We ran DFT (r2SCAN) on the (11-20) surface of SnCsSb in P6<sub>3</sub>mc, No. 186 (9.0 Å slab) and found that its electron affinity is 2.79 eV.
We ran r²SCAN+SOC on the (110) surface of Ag<sub>3</sub>Zr<sub>2</sub> in I4/mmm, No. 139 (4.7 Å slab) and found that its work function is 3.90 eV.
We ran hybrid DFT (HSE06) on Pt substituting for Ni in RhNiSi2 in P4mm (1 in 8) and found that its density of states within about 0.4 eV of the Fermi level is 0.241 states/eV per atom.
We ran r²SCAN+rVV10+SOC on Ba<sub>Cs</sub> in Cd<sub>2</sub>CaCs<sub>2</sub>Te<sub>4</sub> in P-1, No. 2 (1 in every 8 substituted) (remark: doubtful: it includes the strain energy of another functional's geometry) and found that its substitution energy is 0.10 eV.
We ran mBEEF on an ultrathin sheet of W<sub>2</sub>TaS<sub>3</sub>Se<sub>3</sub> in Cm, No. 8 (layer number N = 1) (remark: doubtful: it includes the strain energy of another functional's geometry) and found that its formation energy is -0.69 eV per atom.
We ran DFT (r2SCAN) on Ti<sub>Al</sub> (4-fold site) in Al<sub>2</sub>Ca<sub>2</sub>O<sub>5</sub> in Ima2, No. 46 (1 in every 8 substituted) and found that its lattice constant a is 14.68 Å, its lattice constant b is 5.358 Å, its lattice constant c is 5.235 Å, its mean distance from the doped site to its 4 nearest neighbours is 1.906 Å and its change in volume per atom is 1.372 %.
We ran hybrid DFT (HSE06) on a film, in (11-20) orientation, of SnInAu<sub>2</sub> (approximately 8 Å thick, indexed in the unit cell of the ordered structure) and found that its work function is 4.30 eV.
We ran r²SCAN+D3(BJ)-ATM+SOC on TeS in C2, No. 5 (remark: doubtful: the cell and its end members may not have kept one structure) and found that its energy of mixing from S and Te in the P3221 structure is 26.22 meV/atom.